Relaxed structures from a DFT study of these cases:
- an O vacancy with added 2 H near the interface of SiO2 on Si(001) (model 2)
- an O vacancy near the interface of SiO2 on Si(001) (model 2)

They can include metastable forms and reference structures, such as a clean host or a free molecule. Learned potentials proposed many of the starting structures, and made any amorphous part.

A periodic cell (H8O83Si167), relaxed in r2SCAN:
258
Lattice="12.1738 0 0 0 12.1738 0 0.0833 -0.0539 29.9199" pbc="T T T"
H 12.088 8.174 0.058
Si 9.037 6.95 0.248
Si 7.002 10.739 0.556
Si 4.097 5.245 0.695
O 7.817 7.919 0.712
Si 0.924 0.397 0.832
O 8.594 5.558 0.943
H 3.511 1.224 1.142
Si 10.05 2.997 1.108
O 3.874 6.802 1.068
Si 11.146 7.747 1.107
O 2.038 11.414 1.149
Si 4.896 1.755 1.234
Si 0.011 4.082 1.236
Si 10.897 11.631 1.265
O 2.986 9.096 1.89
Si 7.296 8.846 1.977
Si 6.138 0.052 2.223
Si 1.129 2.323 2.308
Si 8.728 4.578 2.25
Si 4.731 3.752 2.388
Si 3.539 7.648 2.425
Si 9.917 1.137 2.493
Si 12.05 6.059 2.47
Si 10.988 9.648 2.477
Si 2.509 10.558 2.462
Si 6.736 4.263 3.547
Si 5.58 7.996 3.527
Si 7.926 0.652 3.643
Si 9.03 9.185 3.636
Si 4.349 11.489 3.623
Si 2.952 2.992 3.691
Si 1.795 6.667 3.706
Si 10.273 5.45 3.83
Si 0.635 10.214 3.835
Si 11.645 1.802 3.884
Si 6.134 6.118 4.905
Si 3.68 1.154 4.983
Si 7.313 2.469 4.997
Si 4.94 9.711 5.028
Si 8.498 10.989 5.028
Si 2.394 4.83 5.054
Si 9.644 7.342 5.051
Si 0.054 12.098 5.136
Si 10.977 3.648 5.164
Si 1.227 8.421 5.171
Si 4.296 5.466 6.308
Si 1.901 0.553 6.424
Si 5.494 1.818 6.353
Si 9.12 3.023 6.43
Si 7.866 6.691 6.409
Si 11.51 7.876 6.436
Si 3.108 9.084 6.406
Si 6.714 10.349 6.409
Si 10.344 11.531 6.41
Si 0.625 4.261 6.489
Si 6.113 0.002 7.737
Si 4.894 3.648 7.715
Si 3.691 7.259 7.74
Si 9.754 1.186 7.766
Si 1.265 2.392 7.773
Si 8.514 4.862 7.768
Si 12.156 6.08 7.821
Si 7.295 8.519 7.768
Si 10.952 9.718 7.782
Si 2.495 10.909 7.776
Si 7.936 0.574 9.11
Si 11.603 1.768 9.118
Si 3.085 3.03 9.115
Si 6.703 4.232 9.122
Si 1.852 6.704 9.12
Si 5.481 7.895 9.12
Si 9.126 9.108 9.123
Si 0.638 10.319 9.116
Si 4.312 11.558 9.111
Si 10.336 5.447 9.155
Si 3.698 1.192 10.478
Si 7.311 2.378 10.466
Si 10.97 3.588 10.465
Si 2.47 4.87 10.457
Si 6.119 6.081 10.468
Si 9.747 7.305 10.486
Si 1.247 8.523 10.508
Si 4.893 9.735 10.467
Si 8.55 10.937 10.485
Si 0.047 12.123 10.506
Si 9.145 2.942 11.81
Si 0.633 4.24 11.782
Si 4.304 5.472 11.823
Si 7.932 6.707 11.837
Si 6.712 10.347 11.816
Si 1.898 0.553 11.855
Si 5.506 1.78 11.863
Si 11.566 7.92 11.852
Si 3.08 9.172 11.852
Si 10.39 11.496 11.863
Si 1.304 2.429 13.115
Si 8.536 4.81 13.081
Si 12.143 6.051 13.131
Si 3.721 7.332 13.142
Si 9.755 1.125 13.21
Si 4.942 3.648 13.183
Si 7.372 8.581 13.187
Si 6.057 12.101 13.234
Si 11.005 9.711 13.309
Si 2.476 10.933 13.324
Si 11.665 1.799 14.421
Si 1.827 6.729 14.364
Si 3.115 3.04 14.501
Si 6.795 4.233 14.525
Si 10.305 5.374 14.471
Si 5.557 7.964 14.511
Si 7.889 0.487 14.557
Si 9.149 9.128 14.669
Si 0.651 10.329 14.724
Si 4.3 11.508 14.739
Si 2.547 4.981 15.693
Si 7.529 2.406 15.821
Si 10.973 3.535 15.789
Si 6.393 6.188 15.79
Si 9.428 7.085 15.841
Si 0.062 0.122 15.947
Si 1.183 8.343 15.949
Si 3.716 1.293 15.971
Si 4.888 9.59 16.119
Si 8.518 10.948 16.103
O 7.897 6.645 16.435
Si 0.596 4.505 16.951
Si 4.254 6.056 16.985
Si 10.168 0.231 17.093
Si 5.651 2.053 17.133
Si 11.492 7.315 17.108
Si 1.826 0.923 17.331
Si 9.423 2.505 17.258
Si 3.232 8.231 17.262
O 12.118 5.884 17.624
Si 6.765 10.033 17.567
O 5.465 3.42 18.029
H 2.185 11.98 18.243
O 6.117 1.017 18.34
Si 1.53 3.038 18.487
O 11.295 8.202 18.458
Si 4.355 4.442 18.645
O 3.014 3.577 18.941
O 3.013 8.519 18.874
Si 6.043 11.726 19.043
H 8.925 4.671 19.079
O 9.808 10.231 19.295
Si 10.503 11.697 19.27
H 7.258 2.201 19.358
O 8.826 7.88 19.426
Si 7.287 8.47 19.386
Si 10.224 8.701 19.539
O 6.272 7.2 19.588
O 4.549 11.492 19.636
O 12.044 11.649 19.826
O 0.667 3.029 19.866
O 7.872 2.302 20.127
O 4.945 4.963 20.068
Si 8.977 3.699 20.158
O 7.047 11.961 20.335
O 9.662 0.339 20.429
Si 2.939 8.345 20.48
O 10.344 3.016 20.641
H 7.109 9.316 20.595
Si 5.377 6.392 20.689
O 2.287 0.059 20.809
Si 8.196 0.751 20.88
O 1.443 7.931 20.932
O 4.046 7.27 21.007
O 10.981 8.662 20.954
Si 3.632 11.324 20.962
Si 11.884 2.802 21.124
Si 0.699 12.115 21.148
O 3.253 9.773 21.157
O 8.353 4.502 21.413
O 12.213 1.322 21.679
Si 12.195 7.91 21.705
O 11.713 6.37 21.781
O 6.256 6.013 22.01
O 4.516 11.756 22.236
H 8.123 1.002 22.313
O 12.128 3.828 22.331
O 0.603 11.02 22.31
Si 7.238 4.826 22.534
O 6.454 3.43 22.829
Si 11.898 5.289 22.955
O 0.104 8.634 23.162
Si 12.183 10.207 23.558
Si 4.547 -0.008 23.793
O 4.894 1.561 23.833
O 1.036 5.747 23.757
O 10.664 10.729 23.791
O 8.017 5.248 23.893
O 10.64 5.361 23.95
Si 6.028 2.635 24.181
O 3.091 11.873 24.426
O 5.67 11.37 24.621
O 9.507 3.179 24.746
Si 9.351 4.797 24.71
O 8.165 10.625 24.774
O 7.283 1.855 24.865
O 0.913 10.473 24.883
O 5.483 6.348 24.98
O 6.282 8.854 24.956
Si 9.685 11.084 25.033
O 3.141 5.174 25.056
O 9.616 0.531 25.22
O 5.409 3.728 25.18
Si 1.557 5.376 25.224
Si 6.686 10.366 25.355
Si 8.798 1.912 25.46
Si 2.336 10.947 25.507
O 0.865 3.96 25.647
Si 4.647 5.088 25.557
Si 6.001 7.579 25.892
O 3.265 9.681 25.9
O 9.268 5.425 26.199
O 1.212 6.611 26.215
O 10.272 10.179 26.235
O 2.854 2.45 26.509
O 7.357 7.198 26.681
O 0.396 1.538 26.849
Si 1.323 2.89 26.785
O 2.104 11.739 26.892
O 8.754 2.223 27.039
O 4.847 7.917 26.974
O 6.628 10.519 26.985
H 3.562 2.585 27.149
O 4.661 5.173 27.172
Si 8.251 6.012 27.315
Si 3.697 8.988 27.311
O 11.98 8.494 27.514
Si 1.05 7.419 27.612
Si 11.085 9.863 27.587
Si 0.863 0.213 27.693
O 7.26 4.802 27.765
O 2.393 8.275 27.947
O 11.967 11.194 27.876
O 5.391 2.907 28.088
O 1.157 3.669 28.173
Si 5.728 4.5 28.173
O 5.487 0.288 28.27
O 4.372 10.064 28.332
Si 5.8 10.858 28.37
O 9.25 0.144 28.512
Si 8.853 1.715 28.555
O 9.089 6.618 28.56
O 0.889 6.259 28.749
O 9.957 9.774 28.77
Si 5.836 1.67 29.053
O 1.257 0.727 29.178
O 7.429 1.828 29.305
Si 1.297 4.774 29.323
O 9.859 2.639 29.416
O 5.482 5.105 29.64
Si 9.362 11.085 29.602
O 2.866 4.727 29.784

A periodic cell (H8O83Si167, charge +1, net moment 1 μB), relaxed in r2SCAN:
258
Lattice="12.1738 0 0 0 12.1738 0 0.0833 -0.0539 29.9199" pbc="T T T"
H 12.09 8.187 0.069
Si 9.034 6.951 0.249
Si 6.996 10.739 0.546
Si 4.106 5.245 0.691
O 7.814 7.91 0.734
Si 0.923 0.397 0.824
O 8.603 5.552 0.939
H 3.51 1.223 1.147
Si 10.057 2.993 1.104
O 3.887 6.802 1.074
Si 11.143 7.747 1.106
Si 4.895 1.754 1.223
Si 0.016 4.078 1.231
O 2.033 11.411 1.153
Si 10.896 11.63 1.261
O 2.981 9.092 1.9
Si 7.29 8.855 1.974
Si 6.138 0.051 2.212
Si 8.732 4.573 2.243
Si 1.131 2.319 2.303
Si 4.734 3.747 2.381
Si 3.541 7.646 2.423
Si 9.917 1.132 2.492
Si 12.05 6.056 2.462
Si 10.982 9.646 2.473
Si 2.507 10.557 2.46
Si 6.737 4.259 3.537
Si 5.582 7.996 3.532
Si 7.925 0.651 3.636
Si 9.024 9.187 3.638
Si 4.353 11.49 3.617
Si 2.955 2.988 3.681
Si 1.79 6.658 3.702
Si 10.274 5.447 3.825
Si 0.626 10.213 3.834
Si 11.645 1.801 3.878
Si 6.137 6.114 4.894
Si 3.682 1.151 4.975
Si 7.314 2.467 4.989
Si 2.4 4.823 5.044
Si 9.644 7.339 5.039
Si 4.938 9.711 5.021
Si 8.495 10.991 5.023
Si 0.051 12.095 5.132
Si 10.981 3.646 5.157
Si 1.229 8.415 5.16
Si 5.496 1.816 6.341
Si 4.298 5.465 6.296
Si 1.903 0.555 6.412
Si 9.119 3.023 6.418
Si 7.863 6.69 6.4
Si 11.504 7.876 6.426
Si 3.105 9.085 6.399
Si 6.713 10.351 6.405
Si 10.342 11.532 6.407
Si 0.626 4.261 6.479
Si 6.112 0.001 7.729
Si 4.899 3.647 7.699
Si 3.694 7.255 7.726
Si 9.753 1.187 7.756
Si 1.269 2.391 7.76
Si 8.517 4.863 7.751
Si 12.162 6.08 7.805
Si 7.296 8.517 7.755
Si 10.953 9.714 7.772
Si 2.493 10.907 7.764
Si 7.938 0.574 9.1
Si 11.605 1.771 9.101
Si 3.089 3.033 9.096
Si 6.701 4.233 9.106
Si 10.331 5.453 9.136
Si 1.85 6.711 9.103
Si 5.478 7.897 9.106
Si 9.123 9.109 9.114
Si 0.639 10.322 9.102
Si 4.313 11.559 9.097
Si 7.312 2.381 10.448
Si 10.97 3.594 10.438
Si 2.474 4.873 10.431
Si 6.122 6.082 10.447
Si 3.703 1.194 10.455
Si 9.752 7.305 10.472
Si 1.252 8.524 10.491
Si 4.893 9.731 10.454
Si 8.55 10.935 10.473
Si 0.049 12.125 10.486
Si 0.627 4.254 11.748
Si 1.907 0.552 11.826
Si 5.506 1.786 11.844
Si 9.145 2.945 11.789
Si 4.298 5.484 11.798
Si 7.926 6.711 11.819
Si 11.57 7.932 11.83
Si 3.08 9.174 11.838
Si 6.711 10.346 11.801
Si 10.396 11.493 11.842
Si 1.314 2.44 13.058
Si 4.937 3.66 13.148
Si 8.538 4.812 13.057
Si 12.158 6.064 13.102
Si 3.726 7.332 13.133
Si 9.757 1.122 13.182
Si 7.368 8.575 13.173
Si 6.048 12.101 13.21
Si 11.012 9.713 13.293
Si 2.487 10.936 13.302
Si 11.695 1.777 14.367
Si 10.309 5.403 14.43
Si 1.825 6.74 14.359
Si 7.888 0.463 14.527
Si 3.096 3.066 14.462
Si 6.777 4.26 14.495
Si 5.548 7.976 14.505
Si 9.153 9.121 14.64
Si 0.67 10.325 14.697
Si 4.3 11.519 14.73
Si 11.082 3.575 15.692
Si 2.576 5 15.685
Si 7.437 2.391 15.76
Si 6.392 6.201 15.788
Si 9.436 7.09 15.83
Si 0.098 0.115 15.916
Si 3.695 1.326 15.913
Si 1.194 8.353 15.943
Si 4.896 9.601 16.119
Si 8.495 10.912 16.083
O 7.906 6.64 16.405
Si 9.489 2.354 16.901
Si 0.633 4.525 16.965
Si 4.263 6.067 17.006
Si 10.215 0.097 17.059
Si 5.598 2.048 17.132
Si 11.496 7.335 17.098
Si 1.84 0.944 17.319
Si 3.239 8.248 17.271
O 12.123 5.898 17.596
Si 6.767 10.007 17.581
O 5.434 3.419 17.995
O 5.937 0.88 18.183
H 2.228 11.997 18.212
H 9.408 2.792 18.297
O 11.295 8.233 18.431
Si 1.536 3.046 18.515
Si 4.37 4.442 18.671
O 3.009 8.534 18.874
O 3.011 3.6 18.957
Si 6.026 11.702 19.043
H 8.862 4.477 19.189
O 9.807 10.242 19.3
Si 10.484 11.717 19.307
O 8.842 7.874 19.401
Si 7.302 8.454 19.397
Si 10.228 8.71 19.535
O 6.281 7.196 19.614
O 4.55 11.398 19.651
O 12.037 11.684 19.82
O 0.652 3.023 19.864
O 4.966 4.965 20.082
O 7.914 2.375 20.347
O 7.055 12.01 20.259
O 9.637 0.406 20.374
Si 8.899 3.673 20.408
Si 2.922 8.339 20.485
H 7.143 9.328 20.586
O 10.381 3.115 20.739
Si 5.377 6.396 20.719
O 2.291 0.047 20.79
Si 8.157 0.85 20.867
O 1.426 7.905 20.906
O 10.985 8.656 20.942
O 4.031 7.262 20.993
Si 3.626 11.297 20.975
Si 0.705 12.13 21.149
Si 11.904 2.829 21.17
O 3.213 9.755 21.189
O 8.414 4.672 21.576
O 0.068 1.338 21.696
Si 12.191 7.899 21.704
O 11.705 6.363 21.787
O 6.22 6.055 22.067
O 4.507 11.74 22.243
H 8.101 0.779 22.331
O 0.598 11.023 22.297
O 0.064 3.842 22.37
Si 7.226 4.905 22.637
O 6.463 3.492 22.886
Si 11.902 5.295 22.972
O 0.108 8.639 23.15
Si 12.186 10.211 23.55
Si 4.553 0 23.793
O 4.9 1.569 23.812
O 1.009 5.804 23.795
O 10.669 10.733 23.793
O 10.618 5.343 23.935
O 7.97 5.313 24.024
Si 6.02 2.647 24.199
O 3.1 11.885 24.439
O 5.675 11.379 24.627
Si 9.345 4.812 24.742
O 9.478 3.192 24.753
O 8.17 10.611 24.779
O 7.259 1.858 24.898
O 0.921 10.475 24.872
O 5.456 6.35 24.988
O 6.272 8.854 24.953
Si 9.685 11.089 25.029
O 3.12 5.171 25.08
O 9.604 0.535 25.224
O 5.372 3.715 25.214
Si 1.54 5.392 25.244
Si 6.687 10.365 25.348
Si 8.783 1.915 25.461
Si 2.338 10.952 25.505
Si 4.628 5.089 25.573
O 0.839 3.974 25.656
Si 5.997 7.578 25.889
O 3.263 9.685 25.909
O 9.321 5.427 26.243
O 10.28 10.193 26.239
O 1.211 6.617 26.251
O 2.831 2.434 26.505
O 7.363 7.191 26.664
Si 1.307 2.897 26.781
O 0.377 1.548 26.861
O 2.089 11.741 26.892
O 8.755 2.225 27.045
O 4.858 7.928 26.987
O 6.632 10.515 26.983
H 3.553 2.612 27.116
O 4.657 5.185 27.19
Si 8.262 6.019 27.313
Si 3.701 8.993 27.316
O 11.986 8.507 27.539
Si 1.056 7.433 27.637
Si 11.086 9.872 27.59
Si 0.855 0.22 27.692
O 7.269 4.811 27.769
O 11.957 11.205 27.902
O 2.402 8.284 27.97
O 5.399 2.916 28.089
O 1.164 3.681 28.173
Si 5.737 4.509 28.172
O 5.5 0.294 28.267
O 4.372 10.074 28.339
Si 5.8 10.862 28.355
O 9.243 0.143 28.521
Si 8.852 1.716 28.555
O 9.08 6.642 28.566
O 0.894 6.275 28.782
O 9.953 9.772 28.774
Si 5.844 1.677 29.043
O 1.26 0.734 29.18
O 7.434 1.834 29.319
Si 1.304 4.782 29.322
O 9.868 2.631 29.419
O 5.495 5.103 29.648
Si 9.358 11.081 29.598
O 2.868 4.728 29.798

A periodic cell (H8O83Si167, charge +1, net moment 1 μB), relaxed in r2SCAN:
258
Lattice="12.1738 0 0 0 12.1738 0 0.0833 -0.0539 29.9199" pbc="T T T"
H 12.1 8.169 0.056
Si 9.031 6.95 0.237
Si 6.987 10.742 0.548
Si 4.107 5.252 0.701
O 7.82 7.92 0.722
Si 0.929 0.399 0.828
O 8.595 5.56 0.943
Si 10.046 2.991 1.088
O 3.909 6.813 1.078
Si 11.145 7.742 1.093
H 3.511 1.225 1.165
Si 4.897 1.757 1.231
Si 0.011 4.071 1.214
O 2.037 11.413 1.158
Si 10.895 11.632 1.254
O 2.99 9.097 1.904
Si 7.296 8.856 1.971
Si 6.14 0.055 2.218
Si 8.732 4.574 2.241
Si 1.131 2.324 2.302
Si 4.735 3.752 2.388
Si 12.053 6.051 2.45
Si 3.551 7.651 2.427
Si 9.918 1.135 2.486
Si 10.99 9.644 2.461
Si 2.513 10.56 2.465
Si 6.74 4.262 3.54
Si 5.591 8 3.536
Si 7.93 0.654 3.637
Si 9.033 9.188 3.632
Si 4.357 11.494 3.623
Si 2.955 2.993 3.684
Si 1.794 6.658 3.695
Si 10.28 5.446 3.82
Si 0.628 10.213 3.831
Si 11.646 1.804 3.874
Si 6.144 6.118 4.898
Si 3.688 1.157 4.979
Si 7.321 2.47 4.992
Si 2.405 4.829 5.046
Si 9.651 7.341 5.035
Si 4.947 9.715 5.024
Si 8.504 10.992 5.021
Si 0.057 12.098 5.128
Si 10.987 3.649 5.158
Si 1.235 8.415 5.156
Si 5.503 1.823 6.345
Si 4.304 5.472 6.3
Si 1.908 0.56 6.412
Si 9.126 3.028 6.422
Si 7.871 6.695 6.402
Si 11.511 7.88 6.425
Si 3.11 9.088 6.398
Si 6.723 10.356 6.405
Si 10.35 11.536 6.405
Si 0.632 4.267 6.482
Si 6.123 0.007 7.73
Si 4.908 3.655 7.704
Si 3.702 7.263 7.731
Si 9.765 1.192 7.757
Si 1.278 2.397 7.763
Si 8.527 4.869 7.757
Si 12.17 6.087 7.808
Si 7.303 8.522 7.757
Si 10.962 9.719 7.771
Si 2.502 10.912 7.763
Si 7.949 0.581 9.1
Si 11.614 1.778 9.105
Si 3.099 3.038 9.099
Si 6.711 4.247 9.112
Si 10.342 5.462 9.143
Si 1.857 6.719 9.107
Si 5.484 7.91 9.114
Si 9.13 9.114 9.112
Si 0.648 10.331 9.1
Si 4.324 11.562 9.098
Si 7.328 2.391 10.446
Si 10.986 3.602 10.444
Si 2.485 4.88 10.434
Si 3.717 1.197 10.456
Si 6.133 6.098 10.457
Si 9.762 7.316 10.477
Si 1.263 8.537 10.492
Si 4.902 9.744 10.47
Si 8.558 10.938 10.472
Si 0.058 12.13 10.49
Si 1.922 0.552 11.827
Si 5.524 1.791 11.841
Si 9.157 2.962 11.79
Si 0.645 4.256 11.757
Si 4.305 5.495 11.803
Si 7.936 6.735 11.831
Si 11.582 7.952 11.829
Si 6.726 10.36 11.816
Si 10.401 11.496 11.84
Si 3.082 9.187 11.852
Si 1.34 2.435 13.064
Si 4.956 3.665 13.14
Si 8.548 4.832 13.059
Si 12.179 6.083 13.091
Si 3.737 7.344 13.141
Si 9.761 1.127 13.17
Si 7.389 8.599 13.201
Si 6.066 12.119 13.226
Si 11.02 9.726 13.305
Si 2.483 10.945 13.325
Si 11.704 1.759 14.342
Si 10.327 5.443 14.41
Si 1.835 6.752 14.366
Si 7.904 0.505 14.544
Si 3.135 3.048 14.466
Si 6.782 4.281 14.495
Si 5.56 7.988 14.515
Si 9.173 9.164 14.68
Si 0.656 10.343 14.732
Si 4.314 11.518 14.734
Si 11.104 3.583 15.607
Si 2.617 4.995 15.658
Si 7.454 2.437 15.778
Si 6.403 6.213 15.796
Si 9.452 7.111 15.846
Si 3.726 1.309 15.938
Si 0.07 0.145 15.957
Si 1.194 8.357 15.964
Si 4.908 9.608 16.128
Si 8.526 10.986 16.12
O 7.921 6.649 16.409
Si 9.501 2.531 16.931
Si 0.675 4.456 16.885
Si 4.268 6.069 17.009
Si 10.188 0.248 17.148
Si 11.525 7.265 17.115
Si 5.629 2.041 17.165
Si 1.861 0.921 17.331
Si 3.246 8.252 17.277
O 12.159 5.813 17.516
Si 6.789 10.035 17.573
O 5.387 3.408 18.013
H 9.445 3.236 18.224
H 2.241 11.953 18.201
O 6.054 0.927 18.254
Si 1.522 3.018 18.499
O 11.369 7.97 18.561
Si 4.333 4.444 18.68
O 3.007 8.537 18.878
O 2.964 3.624 18.996
O 10.002 10.143 19.025
Si 6.067 11.709 19.061
Si 10.551 11.643 19.315
O 8.852 7.883 19.43
Si 7.312 8.461 19.372
O 6.268 7.211 19.536
Si 10.283 8.643 19.523
H 7.987 2.851 19.568
O 4.571 11.446 19.642
O 0.545 3.014 19.788
O 12.113 11.671 19.802
O 4.955 4.976 20.076
O 7.081 11.906 20.302
Si 2.94 8.353 20.492
O 9.684 0.023 20.558
H 7.128 9.303 20.581
O 10.277 2.842 20.653
Si 5.398 6.415 20.67
O 2.332 0.054 20.82
Si 8.674 2.948 20.853
O 1.442 7.946 20.938
O 4.056 7.276 20.986
O 10.99 8.735 20.962
Si 3.67 11.31 20.979
Si 11.823 2.767 21.104
O 3.263 9.767 21.183
Si 0.745 12.119 21.153
Si 8.258 0.141 21.325
O 8.316 4.378 21.525
O 0.113 1.332 21.687
Si 12.192 7.942 21.713
O 8.161 1.702 21.779
O 11.687 6.414 21.772
O 6.315 6.094 21.974
O 4.562 11.738 22.248
O 12.062 3.854 22.257
O 0.607 11.019 22.305
H 8.19 11.452 22.497
Si 7.194 4.871 22.59
O 6.268 3.584 22.917
Si 11.859 5.301 22.919
O 0.105 8.648 23.176
Si 12.18 10.223 23.563
O 1.009 5.711 23.733
Si 4.562 -0.01 23.803
O 4.862 1.565 23.843
O 10.659 10.74 23.795
O 7.983 5.298 23.942
O 10.612 5.378 23.928
Si 5.958 2.67 24.217
O 3.103 11.847 24.42
O 5.694 11.388 24.643
O 9.488 3.2 24.735
Si 9.336 4.818 24.712
O 8.173 10.563 24.839
O 7.244 1.909 24.858
O 0.906 10.49 24.89
O 5.442 6.323 24.997
O 6.237 8.847 24.955
Si 9.678 11.093 25.037
O 3.09 5.173 25.099
O 9.563 0.54 25.185
Si 1.501 5.366 25.215
O 5.325 3.688 25.291
Si 8.763 1.931 25.43
Si 6.674 10.347 25.373
Si 2.335 10.946 25.508
Si 4.594 5.081 25.602
O 0.805 3.955 25.656
Si 5.975 7.565 25.889
O 3.252 9.674 25.912
O 9.279 5.429 26.212
O 1.143 6.611 26.192
O 10.307 10.23 26.248
O 2.814 2.409 26.438
O 7.344 7.193 26.663
Si 1.302 2.875 26.765
O 0.366 1.53 26.872
O 2.103 11.746 26.891
O 8.738 2.22 27.02
H 3.547 2.56 27.044
O 4.838 7.911 26.988
O 6.597 10.495 27.005
O 4.622 5.194 27.219
Si 8.238 6.013 27.303
Si 3.679 8.973 27.317
O 11.961 8.489 27.527
Si 1.024 7.406 27.596
Si 11.092 9.87 27.599
Si 0.866 0.21 27.702
O 7.242 4.805 27.755
O 2.374 8.247 27.939
O 11.989 11.18 27.935
O 5.374 2.909 28.094
O 1.222 3.651 28.166
Si 5.714 4.501 28.177
O 5.454 0.279 28.279
O 4.34 10.047 28.354
Si 5.763 10.848 28.373
O 9.249 0.143 28.504
Si 8.839 1.712 28.531
O 9.065 6.625 28.556
O 0.87 6.241 28.734
O 9.949 9.772 28.773
Si 5.823 1.665 29.042
O 1.276 0.736 29.185
O 7.418 1.809 29.291
Si 1.307 4.767 29.306
O 9.842 2.635 29.404
Si 9.353 11.085 29.59
O 5.495 5.09 29.658
O 2.859 4.752 29.817
